Simulation summary

When an O atom (of a hydroxyl; neighbours Ga at 1.85 Å (which has 4 O), In at 2.11 Å (6 O); H at 1.003 Å; 1.0 Å from the defect) at interstitial H (charge +1; as a hydroxyl; nearest metals Ga at 2.5 Å, Ga at 2.5 Å, In at 2.6 Å, Ga at 2.9 Å and Ga at 3.3 Å) in amorphous In-Ga-Zn oxide (In:Ga:Zn = 1:2:1) is calculated with r2SCAN with half a core hole (remark: such values missed their lab check; a learned potential made the glass), the defect-induced shift of the same atom's O K-edge onset is 2.33 eV and the defect-induced shift of the same atom's O K-edge absorption centroid is 2.13 eV.

When a C atom (in C2H5F4W; bonded to 3 H and C) of the adsorbed product of the step O-WF5* + BEt3 → O-WEtF4* + BEt2F (earlier: WF6 binds at O-H and loses F as HF) on (101) surface of α-cristobalite SiO$_2$ with a single-silanol density of 4.9 nm⁻² (coverage 0.61 per nm²) is calculated with r2SCAN ΔSCF on r2SCAN+rVV10 geometries (remark: its lab check passed, but had no case like this; the product may have lower forms), the C 1s BE (vs. E$_{vac}$ of the adsorbate-free surface, one-point calibration to experiment) is 290.22 eV.